{"compound": "PdLi2F6", "space_group": "P42/mnm, tetragonal", "method": "r²SCAN shifted to the HSE06 gap", "long-wavelength limit of the optical refractive index n_∞": 1.71, "clamped-ion dielectric permittivity ε(∞)": 2.93, "n at 589 nm": 1.75, "static electronic birefringence": 0.078, "birefringence at a wavelength of 589 nm": 0.087, "V_d": 27}
{"compound": "SiO2", "space_group": "P6322", "experiment": "SiO2 (quartz (amethyst), P3121): size of the birefringence 0.009 (single crystal); SiO2 (α-quartz, P3121): refractive index 1.5442 (at 589.2 nm), electronic permittivity 2.4", "method": "r²SCAN shifted to the HSE06 gap", "long-wavelength limit of the optical refractive index n_∞": 1.43, "clamped-ion dielectric permittivity ε(∞)": 2.05, "n at 589 nm": 1.44, "static electronic birefringence": 0.002, "birefringence at a wavelength of 589 nm": 0.002, "V_d": 90}
{"compound": "Sn3ZrF10", "space_group": "Cmcm, orthorhombic", "method": "r²SCAN shifted to the HSE06 gap", "long-wavelength limit of the optical refractive index n_∞": 1.79, "clamped-ion dielectric permittivity ε(∞)": 3.21, "n at 589 nm": 1.83, "static electronic birefringence": 0.054, "birefringence at a wavelength of 589 nm": 0.056, "V_d": 30}
{"compound": "MnS6F2", "space_group": "C2/m", "method": "r²SCAN+rVV10 shifted to the HSE06 gap", "long-wavelength limit of the optical refractive index n_∞": 2.27, "clamped-ion dielectric permittivity ε(∞)": 5.17, "n at 589 nm": 2.39, "static electronic birefringence": 0.405, "birefringence at a wavelength of 589 nm": 0.469, "direct absorption onset at α = 1 μm⁻¹ [eV]": 2.86}
{"compound": "RaKCl3", "space_group": "R-3, rhombohedral", "method": "r²SCAN+rVV10 shifted to the HSE06 gap", "long-wavelength limit of the optical refractive index n_∞": 1.58, "clamped-ion dielectric permittivity ε(∞)": 2.51, "n at 589 nm": 1.60, "static electronic birefringence": 0.012, "birefringence at a wavelength of 589 nm": 0.013, "V_d": 47}
{"compound": "ZrSeS", "space_group": "P63mc", "method": "r²SCAN+rVV10 shifted to the HSE06 gap", "long-wavelength limit of the optical refractive index n_∞": 3.02, "clamped-ion dielectric permittivity ε(∞)": 9.13, "n at 589 nm": 4.11, "static electronic birefringence": 0.554, "birefringence at a wavelength of 589 nm": 1.526, "direct absorption onset at α = 1 μm⁻¹ [eV]": 2.02}
{"compound": "Tl2Dy2NpS6", "space_group": "C2/m", "method": "r²SCAN+rVV10 shifted to the HSE06 gap", "long-wavelength limit of the optical refractive index n_∞": 2.43, "clamped-ion dielectric permittivity ε(∞)": 5.88, "n at 589 nm": 2.59, "static electronic birefringence": 0.058, "birefringence at a wavelength of 589 nm": 0.097, "direct absorption onset at α = 1 μm⁻¹ [eV]": 2.64}
{"compound": "Ti2YLaO6", "space_group": "Pmc21, orthorhombic", "method": "r²SCAN+U shifted to the HSE06 gap", "long-wavelength limit of the optical refractive index n_∞": 2.26, "clamped-ion dielectric permittivity ε(∞)": 5.10, "n at 589 nm": 2.51, "static electronic birefringence": 0.091, "birefringence at a wavelength of 589 nm": 0.278, "direct absorption onset at α = 1 μm⁻¹ [eV]": 2.30}
{"compound": "NaRbO", "space_group": "P4/nmm, tetragonal", "method": "r²SCAN shifted to the HSE06 gap", "long-wavelength limit of the optical refractive index n_∞": 1.73, "clamped-ion dielectric permittivity ε(∞)": 3.00, "n at 589 nm": 1.77, "static electronic birefringence": 0.024, "birefringence at a wavelength of 589 nm": 0.025, "V_d": 23}
{"compound": "CsAg2InBr6", "space_group": "R3", "method": "r²SCAN+rVV10 shifted to the HSE06 gap", "long-wavelength limit of the optical refractive index n_∞": 2.00, "clamped-ion dielectric permittivity ε(∞)": 4.02, "n at 589 nm": 2.09, "static electronic birefringence": 0.009, "birefringence at a wavelength of 589 nm": 0.006, "direct absorption onset at α = 1 μm⁻¹ [eV]": 2.86}
{"compound": "PuSr2KO6", "space_group": "P21/c, monoclinic", "method": "r²SCAN shifted to the HSE06 gap", "long-wavelength limit of the optical refractive index n_∞": 2.00, "clamped-ion dielectric permittivity ε(∞)": 3.98, "n at 589 nm": 2.08, "static electronic birefringence": 0.032, "birefringence at a wavelength of 589 nm": 0.035, "V_d": 15}
{"compound": "C3H20Cl2N2O5Pt", "space_group": "P-1, triclinic", "method": "r²SCAN+rVV10 shifted to the HSE06 gap", "long-wavelength limit of the optical refractive index n_∞": 1.67, "clamped-ion dielectric permittivity ε(∞)": 2.78, "n at 589 nm": 1.70, "static electronic birefringence": 0.083, "birefringence at a wavelength of 589 nm": 0.093, "V_d": 34}